When 2H-Ge0.5Si0.5 is calculated with r2SCAN + spin-orbit coupling (remark: The undoped crystal's own electrons and holes change the coefficient by 10 μV/K or more up to 10¹⁸ per cm³ at 600 K and up to 10¹⁹ at 900 K, and the second set's often at heavier doping and lower temperature too. Those values, of which some even have their sign reversed, hang on the gap, and on giving electrons and holes the same relaxation time. r2SCAN usually makes a gap too narrow. HSE06 gives these bands a gap of 0.91 eV), the undoped Seebeck coefficient with scattering by density of states (300 K) is 875 μV/K, the undoped Seebeck coefficient with scattering by density of states (600 K) is 417 μV/K and the undoped Seebeck coefficient with scattering by density of states (900 K) is 266 μV/K.
We ran r2SCAN + spin-orbit coupling on SrGaGeH in P3m1, No. 156 (remark: The undoped crystal's own electrons and holes change the coefficient by 10 μV/K or more up to 10¹⁸ per cm³ at 900 K, and the second set's often at heavier doping and lower temperature too. Those values hang on the gap, and on giving electrons and holes the same relaxation time. r2SCAN usually makes a gap too narrow. HSE06 gives these bands a gap of 0.97 eV) and found that its undoped Seebeck coefficient with scattering by density of states (600 K) is 165 μV/K and its undoped Seebeck coefficient with scattering by density of states (900 K) is 32 μV/K.
When Si2Se in Cmcm, No. 63 is calculated with r2SCAN + spin-orbit coupling (remark: The undoped crystal's own electrons and holes change the coefficient by 10 μV/K or more up to 10¹⁹ per cm³ at 300 K, up to 10²⁰ at 600 K and up to 10²⁰ at 900 K, and the second set's often at heavier doping and lower temperature too. Those values, of which some even have their sign reversed, hang on the gap, and on giving electrons and holes the same relaxation time. r2SCAN usually makes a gap too narrow. HSE06 gives these bands a gap of 0.50 eV), the undoped Seebeck coefficient with scattering by density of states (300 K) is 36 μV/K, the undoped Seebeck coefficient with scattering by density of states (600 K) is -13 μV/K and the undoped Seebeck coefficient with scattering by density of states (900 K) is -33 μV/K.
When YCu4In in F-43m, No. 216 is calculated with HSE06 + spin-orbit coupling, the undoped Seebeck coefficient with scattering by density of states (300 K) is -92 μV/K, the undoped Seebeck coefficient with scattering by density of states (600 K) is -78 μV/K and the undoped Seebeck coefficient with scattering by density of states (900 K) is -68 μV/K.
We ran HSE06 + spin-orbit coupling on Ca2MgBi2 in Cmc21, No. 36 and found that its undoped Seebeck coefficient with scattering by density of states (300 K) is 286 μV/K, its undoped Seebeck coefficient with scattering by density of states (600 K) is 123 μV/K and its undoped Seebeck coefficient with scattering by density of states (900 K) is 58 μV/K.
We ran r2SCAN + spin-orbit coupling on Sr5Si3 in I4/mcm, No. 140 (remark: The undoped crystal's own electrons and holes change the coefficient by 10 μV/K or more up to 10²¹ per cm³ at 300 K, up to 10²¹ at 600 K and up to 10²¹ at 900 K, and the second set's often at heavier doping and lower temperature too. Those values hang on the overlap, and on giving electrons and holes the same relaxation time. r2SCAN can close a real gap. HSE06 gives these bands no gap) and found that its undoped Seebeck coefficient with scattering by density of states (300 K) is 1 μV/K, its undoped Seebeck coefficient with scattering by density of states (600 K) is -22 μV/K and its undoped Seebeck coefficient with scattering by density of states (900 K) is -42 μV/K.
When ScGeSe3 in Cmc21, No. 36 is calculated with HSE06 + spin-orbit coupling, the undoped Seebeck coefficient with scattering by density of states (300 K) is 0 μV/K, the undoped Seebeck coefficient with scattering by density of states (600 K) is -4 μV/K and the undoped Seebeck coefficient with scattering by density of states (900 K) is -8 μV/K.